Simulation summary

KLaSn<sub>2</sub>O<sub>6</sub> (space group P4/mmm) by HSE06@PBE -> calculated minimum direct band gap 3.707 eV